[r2SCAN meta-GGA] Ta₅Rh (No. 123), +2% biaxial strain parallel to (001): mean atomic volume = 17.6 A^3/atom
[PET-OMAD-S (machine-learned potential)] Ge4Sn2S4TeSe (Cm): aggregate shear-wave velocity VS = 2.071 km s⁻¹, Debye characteristic temperature from elastic data = 243.1 K